W(110) on SrMoO3(110) (cubic perovskite structure); r2SCAN+rVV10 (remark: this method failed its lab check); reversible work per unit area to separate the interface into two free surfaces 2.97 J m⁻²; W_adh (upper limit 2 × metal surface energy) 2.97 J m⁻²; θ_c 104 degrees
TiAl(001)/Nb2Se9(001) junction; r2SCAN+rVV10 (remark: this method failed a lab check: work of separation); work per unit area to separate the interface into two free surfaces 4.11 J m⁻²
V2AlC(10-10)/SrTiN2(001) junction; r2SCAN+rVV10 (remark: this method failed a lab check: work of separation); work per unit area to separate the interface into two free surfaces 1.08 J m⁻²
Ca-ended CaZrO3(010) (orthorhombic perovskite type)–Al(111) interface; r2SCAN+rVV10 (remark: this method failed its lab check); reversible work per unit area to separate the interface into two free surfaces 1.13 J m⁻²; W_adh (upper limit 2 × metal surface energy) 1.13 J m⁻²; θ_c 84 degrees
GeSe(100)/PbSe(111) junction; r2SCAN+rVV10; work per unit area to separate the interface into two free surfaces 0.37 J m⁻²; shortest interatomic distance across the interface 3.31 Å; interface dipole potential 0.02 eV
As(0001)/HfSiO4(101) junction; r2SCAN+rVV10 (remark: this method failed a lab check: work of separation); work per unit area to separate the interface into two free surfaces 0.57 J m⁻²
cubic GaN(110)/Mg2Ge(110) junction; r2SCAN+rVV10; work per unit area to separate the interface into two free surfaces 2.18 J m⁻²; shortest interatomic distance across the interface 2.09 Å; interface dipole potential -0.02 eV
TiSb2(110)/BaCu2O2(100) junction; r2SCAN+rVV10 (remark: this method failed a lab check: work of separation); work per unit area to separate the interface into two free surfaces 1.11 J m⁻²